formula  symmetry  method  remark  energy of mixing from PbO and SrO in the P4/nmm structure [meV/atom]
PbSrO2  P4mm, tetragonal  PBEsol  doubtful: it includes the strain energy of another functional's geometry  -9.555
Pb3SrO4  I4mm, tetragonal  SCAN  doubtful: it includes the strain energy of another functional's geometry  4.880